| Formula | Symmetry | Functional | Result |
|---|---|---|---|
| orthorhombic AlSnP14 | #62 | DFT (r2SCAN) | energy above the ground-state hull 68 meV per atom |
| orthorhombic ordered CdTe0.75S0.25 | #25 | r²SCAN+rVV10 and r²SCAN | polaronic binding energy of a hole 20 meV; hole effective mass including the polaron correction 0.52 mₑ |